r2SCAN meta-GGA run on TiRhAs in F-43m finished: average electron effective mass = 0.62 m_e